First-principles data

According to PET-OMat-S (machine-learned potential), a neutral Se_{S} center in Mn2SSe (R-3m) (28-atom cell, from the pure elements) has a formation energy of 0.37 eV.
According to RPBE, HfNiSi(110) surface (F-43m) (10.1 Å film) (remark: doubtful: it includes the strain energy of another functional's geometry) has a surface energy σ of 2.13 J/m².
According to PBE+D3(BJ), a two-dimensional (2D) nanosheet of HfZrS4 (C2/m) (2 layers) has a nearest-neighbor distance averaged over all atoms of 2.544 Å, a separation of the outermost nuclei along the surface normal of 8.695 Å and an average layer-to-layer distance of 5.766 Å.
At the DFT (LDA) level, Sn2ZnO3 (C2/m) (remark: doubtful) shows a CBM effective mass of 0.62 m₀.
At the DFT (r2SCAN) level, ThRu2Ge2 (I4/mmm) shows a volume per atom of 18.2 Å3/atom.
According to DFT (LDA), MnBi2P2I2 (R-3m) (remark: doubtful) has an electronic DOS in a window of about ±0.2 eV centered on the Fermi energy of 0.197 states/eV per atom and a spin polarization near the Fermi level of -16.53 %.
At the DFT (LDA) level, rock-salt LaTe(110) surface (6.8 Å film) shows a work function φ of 3.08 eV.
At the DFT-PBEsol level, Si7Ge (Cm) shows an a of 14.36 Å, a unit-cell parameter b of 3.853 Å and a c of 6.672 Å.
According to DFT-PBE, Ti2PBr (P-6m2) (under +2% of biaxial strain in the (0001) plane (on the ordered crystal's own axes)) has an electronic DOS in a window of about ±0.4 eV centered on the Fermi energy of 0.903 states/eV per atom.
At the DFT-PBE level, KBiO3 (R-3) shows an average high-frequency dielectric constant of 4.173 and a polarization-averaged long-wavelength refractive index of 2.043.
According to DFT-PBEsol, CdGeN2 (P3m1) has a volume per atom of 13.4 Å3/atom.
According to DFT (r2SCAN), L12 Fe3Pd(111) surface (Pm-3m) (8.6 Å film) has a magnetic moment per atom of 2.33 μB per atom.
At the PET-OMat-S (machine-learned potential) level, the (10-10) surface of Sc2VN3 (P-3m1) (5.2 Å film) shows a surface energy σ of 2.06 J/m².
According to PBE+D3(BJ), NbWSe2Te2 (P3m1) has an electronic DOS in a window of about ±0.4 eV centered on the Fermi energy of 0.454 states/eV per atom.
According to DFT-PBE, a (001) film of Ru (about 10 Å thick, with Cu for the outermost Ru) has a work function φ of 4.40 eV.
According to DFT (LDA), a neutral Br-on-Si antisite in Sr4SiIBr3 (P-43m) (36-atom cell) (remark: doubtful) has a total magnetic moment per cell of 0.248 μ_B and a largest on-site spin moment of 0.007 μ_B.
At the PET-OMAD-S (machine-learned potential) level, the (0001) surface of C40 NbSi2 (P6222) (6.6 Å film) shows a surface energy σ of 2.13 J/m².
According to DFT-PBEsol, Ba substituting for K in Cs2KAgF6 (Fm-3m) (1 in 4) (remark: doubtful) has a substitution energy of -4.54 eV.
At the DFT-PBEsol level, Hf4CN3(11-20) surface (R-3m) (4.8 Å film) shows a surface energy σ of 3.41 J/m².
According to PET-OMat-S (machine-learned potential), Fe2Ni2AuCu (Pm) has a formation energy from the elements of 0.09 eV per atom.
At the DFT-PBEsol level, CuPd2PAs (Pmm2) shows an a of 3.830 Å, a unit-cell parameter b of 4.097 Å, a c of 5.447 Å, a mass density of 7.427 g/cc, a nearest-neighbor distance averaged over all atoms of 2.364 Å and a mean Cu–neighbor distance (6 nearest neighbors) of 2.517 Å.
At the DFT (r2SCAN) level, ZrWC (P3m1) shows an electronic DOS in a window of about ±0.2 eV centered on the Fermi energy of 0.319 states/eV per atom and an average Fermi velocity of 2.182 10⁵ m/s.
At the PBE+D3(BJ) level, a two-dimensional (2D) nanosheet of Bi3SbSe2Te4 (Pm) (1 layer) (remark: doubtful) shows a conduction band minimum below the vacuum level of 4.38 eV.
At the DFT-PBE level, HgZnSeTe(11-20) surface (R3m) (6.4 Å film) shows a conduction band minimum below the vacuum level of 3.48 eV.